Computed values

- pristine (1̄11) facet of m-ZrO₂, surface Zr atom (bonded to 6 O, and to F of the adsorbate; 0.9 Å below the adsorbate-free surface's top heavy atom; one of 3 alike) beside reacted WF6 (split into F5W (on O and Zr) and F (on Zr)), adsorption density 0.75 nm⁻²: r2SCAN ΔSCF on r2SCAN+rVV10 geometries (remark: its lab check passed, but had no case like this; other products may be lower; less sure for a transition metal in a compound) EB(Zr 3d5/2) − EB(substrate Zr 3d5/2) 0.27 eV, initial-state contribution to the Zr 3d5/2 core-level shift relative to the substrate peak 0.11 eV, relaxation contribution to the Zr 3d5/2 chemical shift with respect to the substrate peak 0.16 eV